First-principles data

RPBE ΔSCF on r2SCAN+rVV10 geometries gives an N atom (in C10H31N5Ta, which has no bond to the surface; bonded to H, 2 C and Ta) of reacted Ta(NMe2)5 (turned into C10H31N5Ta (with H from the slab, with no bond to the surface)) on Ru(0001) with 1 ML of H in fcc sites (coverage 0.99 per nm²) (remark: not checked against measurements; other products may be lower; the hole is probably overscreened in this small cell; a charge-transfer final state, so the main line may lie higher) a core-level N 1s binding-energy shift (relative to N bonded to 2 C and Ta in gaseous Ta(NMe2)5, a mean over 5 such atoms, after adding the adsorbate-free surface's work function) of 2.79 eV.
HSE06-D3(BJ)//r2SCAN+rVV10 with a CCSD(T) cluster correction gives the etch step (*C)3CH + F(g) → (*C)3C• + HF(g) (F• taking H) on H-saturated diamond(111) surface with each top C bearing one H (0.88 nm² cell) (remark: not checked against measurements) an energy change of reaction, separated reactants to products after desorption of -1.43 eV, a reaction energy from the separated reactants to the adsorbed products, before desorption of -1.77 eV and an E_des(product) of 0.34 eV.
r2SCAN meta-GGA gives a Zn atom (bonded to 4 O; 2.69 Å from the defect) at an O vacancy holding one H (charge -1; as H on metal; the missing O was bonded to 2 In and 2 Zn; nearest metals In at 1.7 Å, In at 2.1 Å, Zn at 2.3 Å, Zn at 2.3 Å and In at 3.2 Å) in amorphous mixed oxide of indium, gallium and zinc in the atomic proportions 4:2:3 (remark: not checked against measurements; a learned potential made the glass; metals trap two of the electrons, and in HSE06 such forms are almost never as stable as charge +1; without the cell's charged background, about 0.2 eV higher per unit of positive charge; with the core hole its sign may differ) an initial-state ΔBE(Zn 1s) vs. the Zn mean in the defect-free film of -0.66 eV and a change in the atom's initial-state Zn 1s binding energy on introducing the defect of 0.07 eV.
r2SCAN+rVV10//rev-vdW-DF2 predicts that the reaction Mo(PhMe)2* → Mo(PhMe)* + PhMe* on Mo(110) precovered with 9.1 H per nm² (1.75 nm² cell) (remark: the same calculation in rev-vdW-DF2 missed its lab check on clean surfaces' barriers; the path may rise further; any barrier to entering the layer is left out; only an estimate, as no saddle converged) has a transition-state energy referenced to the vapour-phase reactant of -1.25 eV.
r2SCAN+rVV10 gives a loss peak (mostly the O-H stretch of OH bonded to two Al; the lower in wavenumber of 2 such) in the infrared difference spectrum (after less before, reacting groups only, field normal to the surface, 20 cm-1 line width) of the step O-H* + HfBr4 → O-HfBr3* + HBr on α-Al₂O₃(0001) (hydroxylated, bridging OH: 15.3 nm⁻²) (1.4 nm² cell) (remark: such values missed their lab check in r2SCAN+rVV10; the product may have lower forms) a harmonic vibrational wavenumber ν̃ of 3806 cm⁻¹.
harmonic transition-state theory on r2SCAN+rVV10//rev-vdW-DF2 predicts that the Ni(PF₃)₄* fragmentation step giving Ni(PF₃)₃* + PF₃* on a NiSi(111) slab with an Ni/Si mixed termination (remark: the same calculation in rev-vdW-DF2 missed its lab check on barriers) has a log₁₀ of the surface reaction probability per collision from the gas phase at 300 °C of -8.4.
r2SCAN+rVV10 predicts that a C atom (in C6H10; bonded to 2 C, and to C of the surface) of reacted 3-hexyne (turned into C7H13 (with CH3 from the slab, on Si)) on amorphous SiO₂ bearing 2.1 trimethylsiloxy (OSiMe3) groups and 2.1 OH per nm² (coverage 0.69 per nm²) (remark: one small patch, and a learned potential made the glass; the surface is metastable, as it has a lower form; other products may be lower) has a d_min(C–C) of 1.35 Å, a d_max(C–C) of 1.51 Å, a carbon–carbon bond length to the surface of 1.50 Å and a perpendicular height above the outermost heavy atom of the adsorbate-free substrate of -0.4 Å.
PBEsol on HSE06 geometries predicts that the (Nᵢ–Ge_{Al}) defect complex in 2H-aluminum nitride (charge +1, spin 1/2, about Cs symmetry, nucleus: Ge with 4 N at 1.83 to 1.86 Å, part of the defect, 1.83 Å from the atom with the most spin) (remark: the isotropic part lacks core polarization) has an isotropic ⁷³Ge hyperfine constant of 11.3 MHz and a uniaxial part (A∥ − A_iso)/2 of the Ge-73 hyperfine tensor of 0.39 MHz.
r2SCAN meta-GGA predicts that layered hexagonal (held flat) AlN with Zn on 16.7% of the cation sites and Ti on 16.7% of the cation sites (clamped to the wurtzite phase's (0001) plane at +2% biaxial strain, one quasi-random Al32Zn8Ti8N48 cell) (remark: not checked against measurements) has a relative energy with respect to the wurtzite film of 208.1 meV per formula unit.
r2SCAN meta-GGA predicts that an In atom (bonded to 6 O; 2.72 Å from the defect) at interstitial H (charge +1; as a hydroxyl; nearest metals In at 2.5 Å, In at 2.6 Å, In at 2.7 Å, In at 2.8 Å and In at 3.0 Å) in In₂O₃ in the amorphous state (remark: such values missed their lab check, which had only other elements; a learned potential made the glass) has a ¹¹⁵In quadrupolar coupling constant C_Q of -173 MHz and an asymmetry parameter η of the electric field gradient tensor of 0.70.
PBEsol at r2SCAN's lattice gives the (Fᵢ–Sc_{Si}) defect complex in 4H-silicon carbide (P6₃mc, #186) (4H polytype, charge -2, Cs symmetry) a mean separation of the defect's fluorine atom from 2 neighbouring silicon atoms of 1.913 Å.
r2SCAN meta-GGA gives Al at a Si site of the coincidence interface joining the (110) face of tetragonal MoSi₂ to the (0001) face of β-Si₃N₄ (one solute atom per 0.53 nm², matched at 3:1 surface cells, rotated by 29.9°, Si3N4 strained by 3.1% and 2.8%) (remark: not checked against measurements; an idealized interface, with no sites tried inside the Si3N4; the fracture surfaces are metastable) a substitutional-solute segregation energy to the MoSi₂ fracture surface from bulk MoSi₂ (negative for favorable segregation) of -0.21 eV.
r2SCAN meta-GGA gives a Ruᵢ center in tantalum diboride (P6/mmm, #191) (remark: not checked against measurements; the ideal crystal is unstable in this method; it pushes an atom of B off its site) a heat of solution of Ru from bulk ruthenium of 6.21 eV.
r2SCAN ΔSCF predicts that the (P_{Si}–Al_{Si}) defect complex in zirconium silicate (I4₁/amd, #141) (charge 0, atom: Al with 4 O at 1.72 to 1.73 Å, part of the defect) (remark: such values missed their lab check, which had only other elements) has an Al 2p BE shift referenced to the aluminum-on-silicon defect with charge -1 of 0.26 eV, an initial-state Al 2p binding-energy shift with respect to the Al_Si defect with charge -1 of 0.26 eV and a final-state screening term in ΔEB(Al 2p) relative to Al_Si(q = -1) of 0.00 eV.
r2SCAN meta-GGA gives the (Sr_{Zr}–Si_{Zr}) defect complex in m-zirconia (charge -2, C1 symmetry, local vibrational mode: the highest of 3, mainly a stretch of O-Si) (remark: the structure may be metastable in r2SCAN) a normalized kinetic energy distribution (KED) weight in the mode for a neighboring O atom 1.61 Å away from the defect's Si of 0.55, a fractional contribution of the defect's silicon atom to the kinetic energy of the mode of 0.39 and a normalized kinetic energy distribution (KED) weight in the mode for a neighboring O atom 1.67 Å away from the defect's Si of 0.03.
PBEsol ΔSCF on r2SCAN geometries gives a Ti atom (bonded to 1 H at 1.95 Å, 3 N at 2.03 to 2.10 Å and 1 O at 2.21 Å; bonded to the added H; in the electrode's outer plane) at interstitial H (0.9 Å outside the electrode's outer plane) in a stack of TiN(111)/monoclinic HfO₂(001)/TiN(111) capacitor (remark: atoms' shifts narrowly missed their lab check; one small model of the interface) a XPS binding-energy shift of Ti 2p from the same atom's defect-free value of 0.05 eV, a Ti 2p binding-energy shift excluding final-state screening, vs. the same atom with no defect of 0.05 eV and a final-state contribution to the Ti 2p core-level shift relative to the same atom without the defect of 0.00 eV.